First-principles data

diamond(100) slab with H surface coverage of 15.8 atoms per square nanometre, built from the bare (2×1) surface with symmetric dimers, 1.01 nm² cell
functional: HSE06//r2SCAN+rVV10
remark: r2SCAN+rVV10 missed its lab check on level shifts; r2SCAN+rVV10's magnetism here may be an artefact
change in the vacuum level from the unmodified surface, with potentials aligned deep in the slab: -2.69 eV

MoS2 monolayer with Cl on 1.4 S sites per nm², 1.40 nm² cell
functional: RPBE//r2SCAN+rVV10
change in the vacuum level from the unmodified surface, with potentials aligned deep in the slab: -0.09 eV